First-principles data

crystal	symmetry	system	functional	remark	result
La2PdCu3Al4	P-4m2, no. 115	neutral La antisite on the Pd site, 40-atom cell, μ_i = μ_i(pure element)	SCAN+rVV10	doubtful: it includes the strain energy of another functional's geometry	formation enthalpy 2.60 eV
Ba3SiO5	P-43m, no. 215	Al dopant on a Si site, 1 out of 4	AM05	doubtful: it includes the strain energy of another functional's geometry	energy of substitution 2.39 eV
Mg4Se3O	Pm-3m, no. 221	-	LAK	-	theoretical band-gap energy 2.16 eV
MgScPd6	P4/mmm	neutral Mg-on-Sc antisite, 32-atom cell, from the pure elements	hybrid DFT (HSE06)	doubtful: it includes the strain energy of another functional's geometry	formation enthalpy 1.78 eV
Rb4KI5	Immm	neutral K interstitial, 30-atom cell, from the pure elements	hybrid DFT (HSE06)	doubtful: it includes the strain energy of another functional's geometry	formation enthalpy 1.93 eV
K2PbZrSe4	P2/m, no. 10	-	hybrid DFT (HSE06)	-	theoretical largest energy gap near the Fermi level 1.009 eV; theoretical electronic gap between occupied and empty levels 1.009 eV
RhCu	P4/nmm	neutral Cu-on-Rh antisite, 32-atom cell	hybrid DFT (HSE06)	-	electronic density of states near the Fermi level (within about 0.4 eV) 0.573 states/eV per atom
YNb2B6	-	(10-10) film, about 14 Å thick ({11-20} on the underlying hexagonal axes), with Cr for the outermost Nb	hybrid DFT (HSE06)	doubtful	E_vac − E_F 5.49 eV